Simulation summary

At the HSE06 + spin-orbit coupling level, conduction electrons in LaTiTaO₆ (C2) (remark: The electrons are so heavy that they may hop rather than move in bands, which the calculation assumes) shows a thermopower S with 1e+18 carriers/cm³ at 600 K of -798 uV/K, a thermopower S with 1e+19 carriers/cm³ at 600 K of -600 uV/K, a thermopower S with 1e+20 carriers/cm³ at 600 K of -402 uV/K and a thermopower S with 1e+21 carriers/cm³ at 600 K of -206 uV/K.
According to r2SCAN, Ba₅Ru₂O₉Br₂ (P6₃/mmc) (at 600 K) has a lattice thermal conductivity of 0.75 W m-1 K-1, a κ_lat without phonon-isotope scattering of 0.75 W m-1 K-1, a phonon thermal conductivity κph in grains of size 100 nm of 0.70 W m-1 K-1, a phonon thermal diffusivity Dph of 0.40 mm²/s, a volumetric heat capacity at constant volume of 1.86 MJ/(m³ K) and a heat-capacity-weighted anharmonic linewidth (% of frequency) of 6.6.
At the HSE06 + spin-orbit coupling level, p-type transport in Sn₂Se₃S (P1̄) shows a thermopower S with 1e+18 carriers/cm³ at 600 K of 743 uV/K, a thermopower S with 1e+19 carriers/cm³ at 600 K of 545 uV/K, a thermopower S with 1e+20 carriers/cm³ at 600 K of 348 uV/K and a thermopower S with 1e+21 carriers/cm³ at 600 K of 155 uV/K.
According to r²SCAN + spin-orbit coupling, stannite Cu2CdGeSe4 (I-42m) (remark: The undoped crystal's own electrons and holes change the coefficient by 10 μV/K or more up to 10¹⁹ per cm³ at 300 K, up to 10¹⁹ at 600 K and up to 10²⁰ at 900 K, and the second set's often at heavier doping and lower temperature too. Those values, of which some even have their sign reversed, hang on the gap, and on giving electrons and holes the same relaxation time. r2SCAN usually makes a gap too narrow. HSE06 gives these bands a gap of 0.82 eV) has a S (undoped, 300 K) of -154 uV/K, a S (undoped, 600 K) of -93 uV/K and a S (undoped, 900 K) of -75 uV/K.